First-principles data

Calculations on Ba2AuN in P-3m1 with G0W0 with spin-orbit coupling yield a theoretical E_gap of 0.96 eV.